1. reaction Ru(EtCp)2* + O* → Ru(cyclo[C(CHCH3)CHCHCHCH])(EtCp)* + OH* on Ru(0001) precovered with 7.5 O per nm², 1.59 nm² cell: rev-vdW-DF2 C–H distance in the transition state, breaking bond 2.37 Å, H-O bond length in the transition state (forming bond) 0.98 Å, rigid-slab imaginary frequency at the first-order saddle point, given as a positive number 103 cm⁻¹, net atomic Bader charges summed over the adsorbate in the transition state -0.09 e, ZPE correction to the forward barrier -0.10 eV